DFT results

We ran RPBE on zinc-blende Si0.5Sn0.5 (remark: doubtful: the gap is so narrow that the bands may be inverted) and found that its mean electron effective mass is 0.02 electron masses.
When cubic ZrO2 [Fm-3m] is calculated with DFT (PBE) (remark: doubtful), the elastic constant C11 is 519.9 GPa. Measurements on it find a C11 of 410 GPa (cubic, single crystal).
We ran HSE06@PBE on tetragonal ordered Hf0.5Zr0.5O2 [No. 115] (ε_[110] = +0.8%, uniaxial) and found that its theoretical band gap is 6.3 eV.
When orthorhombic IrPtSi2 [No. 31] (applied [010]–[100] shear of +1.5%) is calculated with DFT (PBEsol), the density of states within about 0.2 eV of the Fermi level is 0.130 states/eV per atom, the energy relative to the unstrained cell is 0.886 meV/atom and the shear stress is 1.308 GPa.
When orthorhombic Fe2PtNi [No. 25] is calculated with DFT (LDA), the net magnetic moment is 1.6 μB per atom.
When 4H-SiC [No. 186] (P = 8 GPa) is calculated with DFT (PBEsol), the lowest optical phonon at the zone centre (negative if imaginary) is 188.1 cm⁻¹ and the mean electronic relative permittivity is 7.128. As measured, SiC (4H, P63mc) at ambient pressure has an electronic permittivity of 6.78 (along c).
We ran DFT (r2SCAN) on monoclinic ordered Sn0.25Ge0.125Si0.625 [No. 8] (ε_[001] = +1.6%, uniaxial) (remark: doubtful: the gap is so narrow that the bands may be crossed or inverted) and found that its theoretical smallest direct gap is 0.143 eV.
When trigonal KInBr2 [No. 164] is calculated with HSE06@PBE, the theoretical band gap is 3.5 eV.